Computed values

Q: What does r2SCAN+rVV10 give for Ag2BiSbSe4 in Imma, #74?
A: The cell volume per atom is 24.0 Å3/atom.

Task: estimate the r2SCAN+D4 result for Cl5I7O6P2 in P1, #1.
Answer: cell volume per atom 30.2 Å3/atom

Q: What does r2SCAN+rVV10 give for BaCl4Rb2 in I4/mmm, #139?
A: The cell volume per atom is 41.4 Å3/atom.

Task: estimate the r2SCAN+D4 result for Br4ClSb in Cmcm, #63.
Answer: cell volume per atom 36.1 Å3/atom